Simulation summary

- Ir4Co6AgRh [Fmm2]: PET-OMat-S (machine-learned potential) formation energy per atom 0.14 eV/atom
- Rb₂Ni₃S₄ [Fmmm]: r2SCAN+rVV10 (remark: doubtful: it includes the strain energy of another functional's geometry) formation energy per atom -0.93 eV/atom
- Ta₃VN₄ [P6̄m2]: r2SCAN formation energy per atom -1.30 eV/atom
- Ca₃MgS₄ [Cmmm]: PBEsol formation energy per atom -2.00 eV/atom
- Ra2SrCd6As6 [P-31m]: PET-MAD-S 1.6 (machine-learned potential) formation energy per atom -0.71 eV/atom
- Ba2SrIn2As4 [C2/m]: HSE06 (remark: doubtful: it includes the strain energy of another functional's geometry) formation energy per atom -0.98 eV/atom
- La2AlSi [P21/m]: AM05 (remark: doubtful: it includes the strain energy of another functional's geometry) formation energy per atom -0.56 eV/atom
- ScPd6Ge2 [P-62m]: SCAN+rVV10 formation energy per atom -0.62 eV/atom
- CdGaNO [Pca2₁]: HSE06 formation energy per atom -0.80 eV/atom
- TiNiCuAl [F4̄3m]: r2SCAN+rVV10 (remark: doubtful: it includes the strain energy of another functional's geometry) formation energy per atom -0.50 eV/atom
- Co₄PtNi₃ [R3m]: MACE-MPA-0 (machine-learned potential) formation energy per atom 0.03 eV/atom
- LaAu4Ag2 [I4/mmm]: r2SCAN+SOC formation energy per atom -0.48 eV/atom
- Ta6WCo5 [Immm]: PBEsol (remark: not the ground state) formation energy per atom -0.09 eV/atom
- Ta₅WTiC₇ [R3m]: MACE-MPA-0 (machine-learned potential) formation energy per atom -0.57 eV/atom
- Sr₂Pd₃ [Cmce]: r2SCAN+D3(BJ)-ATM formation energy per atom -0.65 eV/atom
- Cr2TaNbF12 [I4/mmm]: r2SCAN formation energy per atom -2.97 eV/atom